1. WRh3(311) surface (space group Pm-3m), 10.4 Å thick layer: r2SCAN+SOC (remark: doubtful: it includes the strain energy of another functional's geometry) surface energy 2.9 J/m2
2. Rh5Ni(110) surface (space group P4/mmm), 3.8 Å thick layer: DFT-r2SCAN surface energy 2.6 J/m2
3. ordered InP0.5As0.5(100) surface (space group Pmn2_1), 10.6 Å thick layer: HISS (remark: doubtful: it includes the strain energy of another functional's geometry) surface energy 0.7 J/m2
4. Pt3In (space group P63/mmc), (0001) surface, 9.2 Å film: DFT (LDA) (remark: doubtful: it includes the strain energy of another functional's geometry) surface energy 1.8 J/m2
5. Pd7Al3 (space group C2/m), (110) surface, 15.4 Å film: MACE-MPA-0 (machine-learned potential) surface energy 1.6 J/m2
6. YMn2B2(100) surface (space group I4/mmm), 6.9 Å thick layer: DFT-HSE06 (remark: doubtful: it includes the strain energy of another functional's geometry) surface energy 1.4 J/m2
7. Sc5RhGa4(101) surface (space group P4/mmm), 12.9 Å thick layer: HSE12 (remark: doubtful: it includes the strain energy of another functional's geometry) surface energy 1.5 J/m2
8. Ta2Ni2GeSi(110) surface (space group Pmc2_1), 9.8 Å thick layer: DFT-HSE06 (remark: doubtful: it includes the strain energy of another functional's geometry) surface energy 2.8 J/m2
9. BaCuBi(110) surface (space group I4_1md), 10.0 Å thick layer: DFT-PBEsol surface energy 0.5 J/m2
10. IrPd3(100) surface (space group I4/mmm), 3.9 Å thick layer: DFT-r2SCAN surface energy 1.9 J/m2
11. Ti7Co6(10-11) surface (space group R-3m), 8.3 Å thick layer: MEAM (force field) surface energy 2.7 J/m2
12. MgAg2TiS4 (space group I-4), (100) surface, 14.1 Å film: DFT (LDA) (remark: doubtful: it includes the strain energy of another functional's geometry) surface energy 0.6 J/m2
13. Sc3HfPd4(11-20) surface (space group R-3m), 11.6 Å thick layer: DFT-r2SCAN surface energy 1.3 J/m2
14. VCr2(001) surface (space group I4/mmm), 4.3 Å thick layer: DFT-r2SCAN (remark: doubtful) surface energy 2.6 J/m2
15. Sc6RuCo(100) surface (space group I4/mmm), 4.4 Å thick layer: DFT-HSE06 (remark: doubtful: it includes the strain energy of another functional's geometry) surface energy 1.4 J/m2
16. Ag3Cu2Al3(11-20) surface (space group P3m1), 5.7 Å thick layer: PET-MAD-S 1.6 (machine-learned potential) surface energy 1.1 J/m2
17. ordered AlP0.8Sb0.2(100) surface (space group I-4), 8.8 Å thick layer: HISS+SOC (remark: doubtful: it includes the strain energy of another functional's geometry) surface energy 1.8 J/m2
18. OsBiSe (space group P21/c), (010) surface, 12.8 Å film: DFT-r2SCAN surface energy 1.0 J/m2
19. Li2NbF6(11-20) surface (space group P-31m), 9.9 Å thick layer: DFT-PBEsol surface energy 0.9 J/m2
20. VPd5 (space group Cmmm), (010) surface, 5.7 Å film: PBEsol+SOC (remark: doubtful: it includes the strain energy of another functional's geometry) surface energy 1.7 J/m2
21. RbLiWO4(100) surface (space group I-4), 14.4 Å thick layer: r2SCAN+D3(BJ) surface energy 0.4 J/m2
22. Ni6Cu3Sn2Sb(10-10) surface (space group P-3m1), 7.2 Å thick layer: optPBE-vdW (remark: doubtful: it includes the strain energy of another functional's geometry) surface energy 1.3 J/m2
23. orthorhombic zinc germanium dinitride(010) surface (space group Pna2_1), 6.4 Å thick layer: SevenNet-l3i5+D3(BJ) (machine-learned potential) surface energy 2.1 J/m2
24. Ti4C2O(001) surface (space group C2/m), 9.2 Å thick layer: DFT-HSE06 (remark: doubtful: it includes the strain energy of another functional's geometry) surface energy 2.4 J/m2
25. CsAgTeCl6(11-20) surface (space group P312), 3.5 Å thick layer: HISS (remark: doubtful: it includes the strain energy of another functional's geometry) surface energy 0.3 J/m2
26. ZnAl3(010) surface (space group C2/m), 8.4 Å thick layer: DFT-HSE06 (remark: doubtful: it includes the strain energy of another functional's geometry) surface energy 0.9 J/m2
27. Sc2MoO6(001) surface (space group P4_2/mnm), 4.6 Å thick layer: MACE-MPA-0 (machine-learned potential) surface energy 1.5 J/m2
28. In2AlSb3(001) surface (space group Pmmn), 10.5 Å thick layer: HISS (remark: doubtful: it includes the strain energy of another functional's geometry) surface energy 0.3 J/m2
29. Rb2CuCl2Br2 (space group Cmce), (001) surface, 10.7 Å film: DFT-PBEsol surface energy 0.1 J/m2
30. BaZnCl4(001) surface (space group Pbcn), 6.8 Å thick layer: DFT-HSE06 surface energy 0.1 J/m2
31. Hf4CuP(101) surface (space group P4/mcc), 8.1 Å thick layer: optB86b-vdW (remark: doubtful: it includes the strain energy of another functional's geometry) surface energy 2.1 J/m2
32. RbTlCdSe2(010) surface (space group C2/m), 8.8 Å thick layer: DFT-PBEsol surface energy 0.3 J/m2